RPBE on r2SCAN+rVV10 geometries run on a shorted capacitor of polar (Pca21) Hf0.5Zr0.5O2 (001) between Ti-ended TiN(111) electrodes, 8 cation planes thick, ordered alloy, rock-salt TiN strained to fit the film, abrupt single-domain model, polarization counted from cubic fluorite, with Ti in place of all the outermost cations at its top interface, polarized away from the top interface (remark: not checked against measurements; the film became distorted at an interface; the reference film became distorted at an interface) finished: Δ(E_CBM − EF) at the top interface relative to the stoichiometric termination = 0.35 eV